Simulation summary

Crystal & Symmetry & System & Functional & Remark & Result \\
\hline
Bi$_{24}$V$_{2}$O$_{41}$ & P222, No. 16 & Li$_{\mathrm{Bi}}$ & the study of a defect (r2SCAN, along one configuration coordinate) & - & full width at half maximum of the defect emission at 300 K 0.55 eV; total Huang-Rhys (HR) factor of the defect centre 16.1 \\
Sr$_{20}$Au$_{7}$AlO$_{32}$ & I-42m, No. 121 & - & r2SCANh & - & magnetic moment per atom 0.00 Bohr magnetons per atom \\
Zr$_{4}$RuPd & P4/mmm, No. 123 & (0 0 1) facet & r2SCAN & - & H adsorption energy (r2SCAN) -0.863 eV \\
Y$_{16}$Rh$_{15}$As & Fm-3m, No. 225 & - & r2SCAN & - & magnetic moment per atom 0.00 Bohr magnetons per atom \\
LaAuGe & P63mc & (11-24) surface & r2SCAN & - & E$_{surf}$ 1.05 J/m2 \\
NdSmTe3 & Pnma & - & r2SCAN+rVV10 & - & B$_{0}$ 57 GPa \\
Sc$_{9}$As$_{5}$O$_{5}$ & P4/n, No. 85 & - & r2SCAN+rVV10 & - & magnetic moment per atom 0.00 Bohr magnetons per atom \\
CrZr$_{3}$(P$_{2}$O$_{7}$)$_{4}$ & P1, No. 1 & - & r2SCAN & - & formation energy from the elements -2.68 eV/atom \\
CuIn$_{3}$P$_{2}$Te$_{2}$ & P-4m2, No. 115 & (0 0 1) facet & r2SCAN & - & E$_{surf}$ 0.30 J/m2 \\
ScAu2In & Fm-3m & compare: mixture & PBEsol against the same mixture relaxed again & - & PBEsol energy relative to the mixture of competing phases 2 meV per atom \\
ZrCoZn & Imma & - & r2SCAN & - & formation energy from the elements -0.24 eV/atom \\
Hg$_{3}$BeSe$_{4}$ & I-42m, No. 121 & - & a search for surface states (r2SCAN+rVV10) & may differ on a face or cut of like energy & calculated intrusion of empty surface bands into the bulk gap 0.00 eV; calculated extent of occupied surface states into the band gap 0.00 eV; calculated total in-gap energy width of surface states 0.00 eV \\
Ag$_{2}$FeSnSe$_{4}$ & I-4, No. 82 & (1 2 3) facet & r2SCAN & may be polar & E$_{surf}$ 0.36 J/m2 \\
Zn$_{2}$AlO$_{2}$N & Cmc2$_{1}$, No. 36 & - & r2SCAN & - & magnetic moment per atom 0.00 Bohr magnetons per atom \\
Y6Fe2In & Immm & - & r2SCAN & - & elongation ratio of the Wulff shape 1.1; flatness of the crystal's equilibrium form 1.01; largest {hkl} Wulff area fraction 21 %; average surface energy of the equilibrium crystal shape 1.156 J/m2; energy of formation of a 5 nm nanocrystal 0.102 eV/atom; particle sphericity from the Wulff construction 0.97 \\
Ta$_{2}$OsB$_{2}$ & P4/mnc, No. 128 & - & r2SCAN & - & ρ$_{calc}$ 16.08 g/cm³; energy relative to competing phases 9 meV per atom; cohesive energy per atom 7.94 eV/atom; electronic density of states at the Fermi level N(E$_{F}$) 0.38 per eV per atom \\
Ca$_{3}$RhSn$_{3}$ & C2/m, No. 12 & - & r2SCAN & - & formation energy from the elements -0.75 eV/atom \\
MgGa$_{2}$Al & Pnma, No. 62 & - & r2SCAN+rVV10 & - & ρ$_{calc}$ 4.43 g/cm³; energy relative to competing phases 52 meV per atom; cohesive energy per atom 2.97 eV/atom; electronic density of states at the Fermi level N(E$_{F}$) 0.30 per eV per atom \\
HfFe3 & P3m1 & - & r2SCAN & - & magnetic moment per atom 1.60 Bohr magnetons per atom \\
ScInO & R-3m & - & HSE06 & - & calculated band-gap energy 0.00 eV \\
TiTaC$_{2}$ & R-3m, No. 166 & - & r2SCAN & - & magnetic moment per atom 0.00 Bohr magnetons per atom \\
cubic double perovskite Ba$_{2}$ScTaO$_{6}$ & - & (1 0 0) facet & r2SCAN+rVV10 & from the mean of two faces 2.3 eV apart & semilocal EA 1.46 eV; E$_{vac}$ − E$_{VBM}$ (semilocal DFT) 5.10 eV \\
K$_{2}$TeS$_{3}$ (potassium thiotellurite) & P2$_{1}$/c, No. 14 & - & HSE06 & - & calculated band-gap energy 3.25 eV \\
AgAlSnS$_{4}$ & P4$_{1}$22, No. 91 & - & r2SCAN & - & modulus of rigidity (G) 30 GPa; Young's modulus (Y) 79 GPa \\